DFT results

Q: What does r²SCAN give for calcium ferrite-type CaAl2O4 (calculated at 600 K)?
A: The median speed of the phonons responsible for heat conduction along the easiest heat-flow direction is 3.3 km s⁻¹ and the median heat-carrier lifetime in the most thermally conductive direction is 1.1 ps.

Task: estimate the r²SCAN+rVV10 result for hafnium disulphide (HfS2) [R-3m] (calculated at 300 K).
Answer: frequency ω at which the normalized cumulative κL reaches 50% 60 cm^-1 and frequency ω at which the normalized cumulative κL reaches 90% 124 cm^-1

Q: What does r²SCAN+SOC give for hole-type charge carriers in Be2NaRb3F8 [P-3m1] (remark: The holes are so heavy that they may hop rather than move in bands, which the calculation assumes)?
A: The thermoelectric power at 900 K and a carrier density of 1e+18 cm⁻³ is 883 μV K⁻¹, the thermoelectric power at 900 K and a carrier density of 1e+19 cm⁻³ is 685 μV K⁻¹, the thermoelectric power at 900 K and a carrier density of 1e+20 cm⁻³ is 486 μV K⁻¹ and the thermoelectric power at 900 K and a carrier density of 1e+21 cm⁻³ is 288 μV K⁻¹.

Q: What does HSE06+SOC give for hole-type charge carriers in moganite (silicon dioxide) (remark: The holes are so heavy that they may hop rather than move in bands, which the calculation assumes)?
A: The thermoelectric power at 900 K and a carrier density of 1e+18 cm⁻³ is 881 μV K⁻¹, the thermoelectric power at 900 K and a carrier density of 1e+19 cm⁻³ is 683 μV K⁻¹, the thermoelectric power at 900 K and a carrier density of 1e+20 cm⁻³ is 484 μV K⁻¹ and the thermoelectric power at 900 K and a carrier density of 1e+21 cm⁻³ is 286 μV K⁻¹.

Q: What does r²SCAN give for PtSi3As2 [P1]?
A: The mean Pt on-site force constant is 247 N/m, the mean Si on-site force constant is 203 N/m and the mean As on-site force constant is 210 N/m.

Q: What does r²SCAN give for TaCu3TeS3 [R3m]?
A: The vibrational Helmholtz free energy at 50 K is 34 meV/atom, the vibrational Helmholtz free energy at 100 K is 30 meV/atom, the vibrational Helmholtz free energy at 200 K is 10 meV/atom, the vibrational Helmholtz free energy at 298 K is -19 meV/atom, the vibrational Helmholtz free energy at 600 K is -153 meV/atom and the vibrational Helmholtz free energy at 1000 K is -388 meV/atom.

Task: estimate the r²SCAN result for AlGaZnSe4 [I-4] (calculated at 300 K).
Answer: intragrain lattice thermal conductivity along a for a grain size of 100 nm 4.1 W/(m K), κL along b in a single 100 nm grain 4.1 W/(m K) and single-grain lattice thermal conductivity κl (c axis, 100 nm grain) 4.9 W/(m K)

Q: What does r²SCAN+rVV10 give for Sn2Ca3S7 [P6_3]?
A: The mean Ca on-site force constant is 82 N/m, the mean Sn on-site force constant is 216 N/m and the mean S on-site force constant is 112 N/m.

Task: estimate the HSE06+SOC result for ZrCu2TeS2 [C2/m].
Answer: intrinsic S at room temperature (DOS scattering model) 716 μV K⁻¹, intrinsic S at T = 600 K (DOS scattering model) 442 μV K⁻¹ and intrinsic S at T = 900 K (DOS scattering model) 343 μV K⁻¹

Task: estimate the r²SCAN+rVV10 result for MgSrBaS3 [Pnma].
Answer: V/N 25.9 Å3/atom

Task: estimate the r²SCAN result for Zr5Ge3 [P6_3/mcm].
Answer: electrical resistivity along the a axis at room temperature 60 micro-ohm cm and ρc(300 K) 28 micro-ohm cm
In experiments on it, the resistivity is 166 μΩ cm.

Q: What does HSE06+SOC give for GaInCu2Te2Se2 [C2]?
A: The electrical conductivity per relaxation time σ/τ of the undoped material at 600 K is 0.00068 ×10¹⁸ per Ω m s and the electrical conductivity per relaxation time σ/τ of the undoped material at 900 K is 0.020 ×10¹⁸ per Ω m s.